Computed values

Calculations on hafnium titanate (HfTiO4) [I4_1md, No. 109] with r²SCAN yield a conduction-band effective mass of 3.00 m_0.
With r²SCAN, we obtain for Sr8Mn3N9 [P21/c] a conduction-band effective mass of 3.90 m_0.